[r2SCAN+rVV10] amorphous Al₂O₃ with 7.2 OH groups/nm², surface Al atom (bonded to 5 O, and to N of the adsorbate; 2.0 Å below the adsorbate-free surface's top heavy atom) beside intact adsorbed aniline, adsorption density 0.90 nm⁻² (remark: one small patch, and a learned potential made the glass; the surface is metastable, as it has a lower form): shortest bond length Al-O = 1.82 Å, longest bond length Al-O = 2.08 Å, bond length Al-N (to the adsorbate) = 2.11 Å